We ran TPSS on MgCu2Zn3Si2 [P3m1] (remark: doubtful: it includes the strain energy of another functional's geometry) and found that its enthalpy of formation is 0.07 eV atom⁻¹. When chalcopyrite AuInS2 is calculated with DFT-PBEsol, the enthalpy of formation is -0.30 eV atom⁻¹.